Computed values

- ZnCd2SeTe2 (Cm): PET-MAD-S 1.6 (machine-learned potential) lowest zone-centre optic mode frequency (negative when imaginary) 40.45 cm^-1, direction-averaged lattice contribution to the thermal conductivity at room temperature 5.340 W/(m·K), mean phonon thermal conductivity κ_ph at room temperature, excluding phonon-isotope scattering 5.433 W/(m·K)
- TiClBr3 (Cc): r²SCAN+D3(BJ) lowest zone-centre optic mode frequency (negative when imaginary) 31.36 cm^-1
- Pb4MgTeSe4 (I4/m), on the lattice of Pb4CdTeSe4: DFT (PBEsol) lowest zone-centre optic mode frequency (negative when imaginary) 39.80 cm^-1
- AuLaMgGe2 (I-4m2): DFT (PBEsol) lowest zone-centre optic mode frequency (negative when imaginary) 44.53 cm^-1, basal-plane ρ_e-ph at room temperature 92.22 μΩ cm, c-axis electron-phonon resistivity at room temperature 40.23 μΩ cm, electron-phonon coupling parameter 1.086, mean free path l_e of conduction electrons at room temperature 3.015 nm